At the r²SCAN ΔSCF on r²SCAN+rVV10 geometries level, an I atom (bonded to Si; one of 2 alike) of intact adsorbed SiI4 on bare RuAl(110) (coverage 1.00 per nm²) (remark: not checked against measurements; at best metastable, as a reacted form is lower) shows an initial-state part of the I 3d5/2 shift (relative to I bonded to Si in gaseous SiI4, after adding the adsorbate-free surface's work function) of -0.66 eV.